{"compound": "In1 S3 Y1", "space_group": "Pnma, no. 62", "system": "(101) surface", "method": "DFT (r2SCAN)", "E_surf [J m⁻²]": 0.64}
{"compound": "C3 Re4 Tc1", "space_group": "P-6m2, no. 187", "method": "r2SCAN, for its lowest face", "surface energy [J m⁻²]": 3.66, "Φ [eV]": 5.93}
{"compound": "S23 Zn24", "space_group": "Cm, no. 8", "system": "no spin", "method": "DFT (r2SCAN)", "computed energy gap [eV]": 2.73}
{"compound": "Na2 Sn1 Te4 Zr1", "space_group": "P2/c, no. 13", "method": "r2SCAN+rVV10", "computed min. direct gap [eV]": 0.87}
{"compound": "Ba24HgHf5O36", "space_group": "P-1", "method": "r2SCAN, harmonic", "minimum optical phonon frequency at q = 0 (r2SCAN, imaginary given as negative) [cm⁻¹]": 41, "max. phonon frequency at q = 0 (r2SCAN, without NAC) [cm⁻¹]": 588, "lowest wavenumber of the cell-doubling phonons calculated with r2SCAN (negative if imaginary) [cm⁻¹]": 26, "frequency of the most unstable phonon mode from r2SCAN (negative, or 0 if all modes are stable) [cm⁻¹]": 0, "max. phonon freq. (r2SCAN) [cm⁻¹]": 588, "average phonon frequency (r2SCAN) [cm⁻¹]": 226}
{"compound": "BaHgTe2", "space_group": "Pca21", "system": "(100) surface", "method": "r2SCAN+rVV10", "remark": "perhaps lowered by a distortion", "E_surf [J m⁻²]": 0.39}
{"compound": "Ni1 O18 V11", "space_group": "P1, no. 1", "system": "neutral Va_O defect, O-rich", "method": "DFT (r2SCAN)", "formation energy [eV]": 5.23}
{"compound": "N12 Ni11 Pb1 Zr36", "space_group": "Pmm2, no. 25", "method": "DFT (r2SCAN)", "modulus of rigidity (G) [GPa]": 82, "elastic modulus [GPa]": 211}
{"compound": "Ba1 K1 Mn1 O6 U1", "space_group": "P4/nmm, no. 129", "method": "DFT (r2SCAN)", "E_f [eV/atom]": -2.89}
{"compound": "Ca1 Ir1 Ni1", "space_group": "Imma, no. 74", "method": "DFT-PBEsol", "V/N [A^3/atom]": 16.1}
{"compound": "CuZnScO3", "space_group": "R3m", "system": "(10-14) surface", "method": "DFT (r2SCAN)", "E_surf [J m⁻²]": 1.27}
{"compound": "La8Mo7O24", "space_group": "P-1", "method": "r2SCAN+U", "bulk modulus B [GPa]": 151}